- SrSeO4 in #88: r²SCAN formation energy per atom -1.85 eV/atom; vs experimental value: SrSeO4 (monoclinic, P21/c): formation enthalpy = -1156 kJ/mol
- NaCaSi4 in R3m: r²SCAN formation energy per atom -0.19 eV/atom
- Ga9Os2Lu3 in #71: r²SCAN formation energy per atom -0.50 eV/atom
- KScS2 in R-3m: r2SCAN+rVV10 formation energy per atom -2.06 eV/atom
- Ru3Sr6O14 in #143: r2SCAN+rVV10 formation energy per atom -2.21 eV/atom
- Sb2Te3 in #166: HSE06+D3 formation energy per atom -0.13 eV/atom; vs experimental value: formation enthalpy = -56.5 kJ/mol, or -0.117 eV/atom (rhombohedral, 298 K)
- BiNiHf in #216: r²SCAN formation energy per atom -0.24 eV/atom
- Bi2Pb5Te8 in #164: r2SCAN+rVV10 formation energy per atom -0.41 eV/atom
- Tm4N3S in #166: HSE formation energy per atom -1.97 eV/atom
- WBaTeO5F2 in #14: r2SCAN+rVV10 formation energy per atom -2.56 eV/atom
- BeHg2Te3 in #36: SCAN formation energy per atom -0.23 eV/atom
- MoYON in #62, ISPIN = 1: r²SCAN formation energy per atom -1.92 eV/atom
- SnAu2ZnTeS3 in #8: r2SCAN+rVV10 formation energy per atom -0.25 eV/atom
- Nb20Ge14C in #157: r²SCAN formation energy per atom -0.51 eV/atom
- CdTb32Po31 in #221: r2SCAN+rVV10 formation energy per atom -1.15 eV/atom
- BiIn2Pr in #123: r²SCAN formation energy per atom -0.56 eV/atom
- TaNbO4 in C2/m: HSE formation energy per atom -2.69 eV/atom
- In3PTe2Se in #31: r2SCAN+rVV10 formation energy per atom -0.44 eV/atom
- NaGeSbO5 in C2/c: r²SCAN formation energy per atom -1.82 eV/atom
- Sr3Pd2Cu3 in Cmcm: r²SCAN formation energy per atom -0.30 eV/atom
- Mg4Cu8Ge4Te15Cl in #8: HSEsol formation energy per atom -0.39 eV/atom
- double perovskite TiZnLa2O6: r²SCAN formation energy per atom -3.28 eV/atom
- Sc4C5 in Pbam: r2SCAN+rVV10 formation energy per atom -0.57 eV/atom
- Tl3Mg3Sc2 in #47: r²SCAN formation energy per atom -0.22 eV/atom
- PtSi3P2 in #1: r2SCAN+rVV10 formation energy per atom -0.46 eV/atom
- Ga2Ni3Tm in #191: r²SCAN formation energy per atom -0.57 eV/atom
- hexagonal GdSi2: r²SCAN formation energy per atom -0.57 eV/atom
- MgMnN2 in R-3m: r2SCAN+rVV10 formation energy per atom -0.94 eV/atom
- SrMg6In6 in Immm: r²SCAN formation energy per atom -0.23 eV/atom
- Cu2NiSc in #139: r²SCAN formation energy per atom -0.25 eV/atom
- Ta3AlC2 in P63/mmc: r²SCAN formation energy per atom -0.65 eV/atom
- Cu3Au-type ZnPt3: r²SCAN formation energy per atom -0.36 eV/atom